First-principles data

[scalar-relativistic MP2] isolated neutral Ga–Te diatomic system, lowest electronic state found, head-on collision, vs. center-of-mass energy (remark: not checked against measurements): internuclear separation at closest approach for E = 1 eV = 1.847 angstrom, internuclear separation at closest approach for E = 3 eV = 1.768 angstrom, internuclear separation at closest approach for E = 10 eV = 1.604 angstrom, internuclear separation at closest approach for E = 30 eV = 1.386 angstrom, internuclear separation at closest approach for E = 100 eV = 1.118 angstrom, internuclear separation at closest approach for E = 300 eV = 0.889 angstrom
[scalar-relativistic ωB97M-V] isolated neutral Mg–Al diatomic system, lowest electronic state found, head-on collision, vs. center-of-mass energy (remark: not checked against measurements): internuclear separation at closest approach for E = 1000 eV = 0.3558 angstrom, internuclear separation at closest approach for E = 3000 eV = 0.2187 angstrom
[scalar-relativistic PBE0] an isolated pair of neutral Mn and Rb atoms, lowest electronic state found, head-on collision, by centre-of-mass energy (remark: not checked against measurements): internuclear separation at closest approach for E = 1 eV = 2.545 angstrom, internuclear separation at closest approach for E = 3 eV = 2.043 angstrom, internuclear separation at closest approach for E = 10 eV = 1.628 angstrom, internuclear separation at closest approach for E = 30 eV = 1.328 angstrom, internuclear separation at closest approach for E = 100 eV = 1.038 angstrom, internuclear separation at closest approach for E = 300 eV = 0.805 angstrom
[scalar-relativistic CCSD(T)] isolated neutral Li–Al diatomic system, lowest electronic state found, head-on collision, vs. center-of-mass energy (remark: not checked against measurements): internuclear separation at closest approach for E = 1000 eV = 0.1969 angstrom, internuclear separation at closest approach for E = 3000 eV = 0.1028 angstrom